Formula  Symmetry  System  Theory  Remark  Result
Sc9ZrAl2  P4/mmm  tin substituting for aluminum, 1 in 4  PBEsol  -  density of states within about 0.4 eV of the Fermi level 1.313 states/eV per atom
IrBiSb  P21/c  (100) face, 18.3 Å film  HSE06  doubtful: it includes the strain energy of another functional's geometry  surface energy 0.9 J/m2
wurtzite gallium mononitride  -  sodium substituting for gallium, 1 in 18  PBEsol  -  reflectance at 589 nm 14.30 %; refractive index at 589 nm 2.184; extinction coefficient at 589 nm 0.236; refractive index at 193 nm 2.713
CaCu4Zn2  -  (101) film, about 8 Å thick (on the ordered crystal's own axes), with Mn for the outermost Cu  HSE06  -  magnetic moment 1.3 μB/atom
RhPdZnGa  -  (110) film, about 8 Å thick  PBEsol  -  lattice constant a 4.248 Å; lattice constant b 6.007 Å; mean distance to the nearest neighbour 2.548 Å; height between the outermost atoms 6.709 Å
Hf3Rh3Ni2B  P-62m  neutral rhodium on the nickel site, 27-atom cell, from the pure elements  PET-OMat-S (machine-learned potential)  -  formation energy -0.2 eV
TiSi2C3  P3m1  (11-20) face, 9.4 Å film  vdW-DF3-opt1  -  calculated smallest direct gap 0.872 eV
Hf4MnRh3  P4/mmm  (110) face, 6.8 Å film  r2SCAN  -  magnetic moment 0.4 μB/atom
Au  Im-3m  (311) surface, 12.2 Å film  LDA (VWN)  -  density of states within about 0.2 eV of the Fermi level 0.286 states/eV per atom
Pb2CGe  R3m  -  r2SCAN  -  formation energy 1.0 eV/atom
AlB2-type chromium diboride  -  titanium substituting for chromium, 1 in 8  SevenNet-0 (machine-learned potential)  -  substitution energy -2.4 eV
Ag2CuIn4  C2/m  (110) surface, 4.1 Å film  HSE12s  doubtful  density of states within about 0.2 eV of the Fermi level 0.390 states/eV per atom
A15 Nb3Si  Pm-3n  As substituting for Si, 1 in 8  r2SCAN  -  lattice constant a 5.102 Å; mean distance from the doped site to its 12 nearest neighbours 2.873 Å; change in volume per atom 0.223 %
YPdSn  P31m  neutral Sn-on-Pd antisite (next to 3 Sn and 6 Y), 27-atom cell, from the pure elements  HSE06  doubtful: it includes the strain energy of another functional's geometry  formation energy 1.9 eV
CaZn2GaAl  Imm2  (100) face, 6.1 Å film  PBEsol  -  surface energy 1.2 J/m2
zircon-type scandium orthoarsenate  -  (110) face, 7.1 Å film  LDA  -  calculated band gap 3.3 eV